## Y2GeCl2, sheet
HSEsol results
EA: 4.0 eV

## Br₅Fr₂Na₃ (space group C2/m), (010) surface plane, 7.0 Å thick film
DFT (r2SCAN) results
EA: 1.6 eV

## BMg₃N₃ (space group P6₃/m), (0001) surface plane, 8.9 Å thick film
PBEsol+D3(BJ) results
EA: 2.8 eV

## Cd₂HgSSe₂ (space group Cmc2₁), (100) surface plane, 12.8 Å thick film
DFT (PBEsol) results
EA: 4.6 eV

## Ac₂Br₂Si (space group P3̄m1), free-standing 2D crystal, 1L nanosheet
rVV10 results
EA: 4.3 eV

## arsenopyrite-type AsFeSe, (100) surface plane, 10.7 Å thick film
DFT (r2SCAN) results
EA: 4.8 eV

## Ga2Al3As5 (space group Cm), (010) surface, 8.0 Å film
r2SCAN+D3(BJ) results
EA: 4.1 eV

## BaCl₄Sr (space group R3̄m), (112̄0) surface plane, 10.0 Å thick film
hybrid DFT (HSE06) results
EA: 1.2 eV